First-principles data

gaseous Zn(NHtBu)2, name: bis(tert-butylamido)zinc | ωB97X-D3(BJ) | zero-point vibrational energy 7.523 eV
amorphous HfSiO4, reaction Hf-O + H2 → Hf-H + H-O of one molecule with one Hf-O bond, at one 2.1 Å bond picked for a low transition state, with the attacked Hf bonded to 5 O, and the leaving O to 3 Hf at angles of 97° and 108° to the bond | r2SCAN+rVV10 (remark: this method missed its lab check on reaction energies; a learned potential made the glass; the search is unsure in glasses with a metal; the attacked bond doesn't fully break) | free energy change of the reaction at 25 °C with every gaseous species at 1 bar 1.41 eV | free energy change of the reaction at 400 °C with every gaseous species at 1 bar 1.87 eV | free energy change of the reaction at 900 °C with every gaseous species at 1 bar 2.48 eV
amorphous In-Ga-Zn oxide (In:Ga:Zn = 1:3:2), Ga atom (bonded to 4 O; 3.62 Å from the defect) at an O vacancy (charge +2; the missing O was bonded to 2 In and 1 Ga; nearest metals Ga at 2.0 Å, Ga at 2.4 Å, In at 2.4 Å, In at 3.0 Å and Ga at 3.0 Å) | DFT (r2SCAN) (remark: such values missed their lab check; a learned potential made the glass; includes a lasting rearrangement of the glass) | gallium-71 quadrupolar coupling C_Q -13.0 MHz | η (EFG) 0.75
sinoite (N2OSi2), V_O-N_O associate, charge +1, atom: N with 2 Si at 1.61 Å, part of the defect | r2SCAN ΔSCF (remark: such values missed their lab check) | ΔBE(N 1s) vs. defect-free bulk -2.11 eV | initial-state N 1s binding-energy shift with respect to the pristine crystal -1.78 eV | final-state relaxation contribution to the N 1s BE shift from the perfect-lattice value -0.33 eV